ClF3 on clean Si0.5Ge0.5(100), p(2×2) reconstruction with asymmetric (buckled) dimers, coverage 0.82 per nm², reacted: split into Cl (on Ge) and 3 × F (on Si), 3 Cl-F bonds opened; r²SCAN+rVV10 (remark: one random arrangement of the alloy); shortest interfacial Cl-Ge bond, adsorbate Cl to substrate Ge: 2.17 Å; shortest interfacial F-Si bond, adsorbate F to substrate Si: 1.60 Å
AlCl3 on the clean rutile GeO2(110) surface, adsorbed without dissociation, 0.93/nm²; r²SCAN+rVV10; shortest interfacial Cl-Ge bond, adsorbate Cl to substrate Ge: 2.35 Å; shortest interfacial Al-O bond, adsorbate Al to substrate O: 1.94 Å; largest Al-Cl bond length change upon adsorption: 0.308 Å
SiMe2Cl2 adsorbed on bare Ge(100), with buckled dimers (p(2×2)), adsorbed without dissociation, 0.78/nm²; r²SCAN+rVV10 (remark: at best metastable, as a reacted form is lower in r2SCAN+rVV10); shortest interfacial Cl-Ge bond, adsorbate Cl to substrate Ge: 2.81 Å; largest Si-Cl bond length change upon adsorption: 0.047 Å